First-principles data

crystal & method & remark & adatom–S bond length (shortest) at the lowest-barrier diffusion transition state [Å] & hTS of the easiest hop (zero at the clean surface's outermost atom) [Å] & Bader partial charge at the lowest-barrier hop's transition state [e] & magnitude of the Hirshfeld atomic spin population N↑ − N↓ of the adatom at the easiest hop's saddle point [μ_B] \\
\hline
a single Ti adatom on monolayer MoS2 under 3% of biaxial tension & r²SCAN+rVV10 & may depend on the cell and k-mesh; functionals disagree on its spin & 2.30 & 1.44 & 1.20 & 2.13 \\